GAM predicts that intermetallic CsLiAuBi in Ama2 (remark: doubtful: it includes the strain energy of another functional's geometry) has an enthalpy of formation of -0.20 eV/atom.
MS0 predicts that Y2IrPdC (yttrium iridium palladium carbide) in P4/mmm has an enthalpy of formation of -0.66 eV/atom.
SCAN+rVV10 gives intermetallic TiCu2Pt2 in I4/mmm an enthalpy of formation of -0.36 eV/atom.
PET-OMat-S (machine-learned potential) predicts that intermetallic MnGaAl2 in I4/mmm has an enthalpy of formation of -0.18 eV/atom.
DFT (r2SCAN) gives PbSnS2 (lead tin sulfide) in R-3m an enthalpy of formation of -0.55 eV/atom.
hybrid DFT (HSE06) predicts that AlGe (aluminum germanide) in P-1 (remark: doubtful: it includes the strain energy of another functional's geometry) has an enthalpy of formation of 0.04 eV/atom.
DFT-LDA predicts that intermetallic Hf2TiMnAl3 in P6mm (remark: doubtful) has an enthalpy of formation of -0.28 eV/atom.
r²SCAN+rVV10 gives Y2CuZnBi2O2 in P-4m2 an enthalpy of formation of -1.78 eV/atom.
DFT (PBEsol) gives Nb2VAlN2 in Imm2 an enthalpy of formation of -0.76 eV/atom.
PET-OMAD-S (machine-learned potential) predicts that MoTaV2Ge2 in P4mm has an enthalpy of formation of -0.32 eV/atom.
MACE-MPA-0 (machine-learned potential) gives intermetallic ZrIrPtNi in Pmmm an enthalpy of formation of -0.74 eV/atom.
hybrid DFT (HSE06) gives Zr3Nb3C4 in C2 an enthalpy of formation of -0.69 eV/atom.
RPA@r²SCAN gives Li3NbO4 (lithium niobium oxide) in I-42m an enthalpy of formation of -2.54 eV/atom.
hybrid DFT (HSE06) predicts that Rb3WS4 in I-43m has an enthalpy of formation of -0.98 eV/atom.
MACE-MPA-0 (machine-learned potential) predicts that BaCuIn3 in I-4m2 has an enthalpy of formation of -0.23 eV/atom.
DFT (PBEsol) gives intermetallic Mo3Co2Ni in P-6m2 an enthalpy of formation of 0.17 eV/atom.
MACE-MPA-0 (machine-learned potential) gives Ba2RuBO6 in Fm-3m (remark: not the ground state) an enthalpy of formation of -1.67 eV/atom.
DFT (PBEsol) predicts that ordered Hf0.25Zr0.5Ti0.25N in Pmm2 has an enthalpy of formation of -1.83 eV/atom.
hybrid DFT (HSE06) predicts that Mg2ScPd3 in P4/mmm (remark: doubtful: it includes the strain energy of another functional's geometry) has an enthalpy of formation of -0.94 eV/atom.
optB88-vdW gives InAl5P3Sb3 in P3m1 (remark: doubtful: it includes the strain energy of another functional's geometry) an enthalpy of formation of -0.33 eV/atom.
hybrid DFT (HSE06) gives Hf6C (hafnium carbide) in P-31m an enthalpy of formation of -0.29 eV/atom.
SevenNet-0 (machine-learned potential) predicts that OsOI2 in Immm (remark: doubtful: it includes the strain energy of another functional's geometry) has an enthalpy of formation of -0.42 eV/atom.
DFT (PBEsol) predicts that TiWCu2Ge4 (titanium tungsten copper germanide) in P4mm has an enthalpy of formation of -0.17 eV/atom.
MS1 predicts that MgSc3Pt2 in P4/mmm has an enthalpy of formation of -0.90 eV/atom.
DFT (PBEsol) predicts that WV3Si3Ge in Pm has an enthalpy of formation of -0.27 eV/atom.
DFT (PBEsol) gives intermetallic CoIn2 in I4/mcm an enthalpy of formation of -0.01 eV/atom.
hybrid DFT (HSE06) gives intermetallic NbRuRhCu in Pmmm an enthalpy of formation of -0.31 eV/atom.
BEEF-vdW gives Ti4AlC2As in P-6m2 an enthalpy of formation of -0.79 eV/atom.
rev-vdW-DF2 predicts that CsLiSnCl6 in P312 has an enthalpy of formation of -1.54 eV/atom.
MS-PBEl gives In3Ga2Al2Sb7 (indium gallium aluminum antimonide) in R3m (remark: doubtful: it includes the strain energy of another functional's geometry) an enthalpy of formation of -0.12 eV/atom.
SCAN predicts that intermetallic La2PtAu in P4/mmm has an enthalpy of formation of -1.13 eV/atom.
DFT (r2SCAN) gives Ti6O in Cmmm an enthalpy of formation of -0.88 eV/atom.